DFT results

CoAl6 (R-3m); PET-OMat-S (machine-learned potential); elastic constant C44 27.96 GPa; isotropic Poisson ratio (VRH) 0.342; longitudinal wave velocity of the polycrystalline aggregate 6.234 km s⁻¹; vt (polycrystal) 3.058 km s⁻¹; Debye temperature from elastic wave velocities 412.6 K
SmFe2C2 (I4/mmm); AM05+U; average volume per atom 11 Å3/atom
α-tetrafluoromethane (C2/c, monoclinic), at 0.5 gigapascals; LDA (remark: doubtful); reciprocal of the direction-averaged inverse hole effective mass 6.793 mₑ
Ga6S2OSe6 (Imm2, orthorhombic), lattice fixed to that of Al6S2OSe6; GW (G0W0 from r2SCAN); calculated min. direct gap 3.109 eV